Calculated properties

intermetallic Mn$_{7}$Pb (Fm$\bar{3}$m, no. 225) was studied in DFT (PBEsol) (remark: doubtful), where its density of states within about 0.2 eV of the Fermi level equals 1.221 states/eV per atom, its spin polarisation near the Fermi level equals 4.97 % and its largest spin moment on one atom equals 2.410 μB.
Ni8CuAg (P4/m) was studied in HSE06 hybrid DFT, where its density of states within about 0.2 eV of the Fermi level equals 0.294 states/eV per atom, its spin polarisation near the Fermi level equals -21.98 % and its largest spin moment on one atom equals 0.899 μB.
Within DFT (PBEsol), Rh2Cu7 (P-31m) is found to have a density of states within about 0.2 eV of the Fermi level of 0.500 states/eV per atom, a shear modulus (Hill average) of 76.04 GPa, a Young's modulus (Hill average) of 201.8 GPa, an elastic constant C11 of 332.8 GPa, an elastic constant C12 of 142.9 GPa and an elastic constant C13 of 116.8 GPa.
Within r2SCAN meta-GGA, intermetallic Mo$_{5}$Fe$_{3}$ (Cmmm, no. 65) is found to have a density of states within about 0.2 eV of the Fermi level of 0.710 states/eV per atom, a spin polarisation near the Fermi level of 19.18 % and a largest spin moment on one atom of 2.449 μB.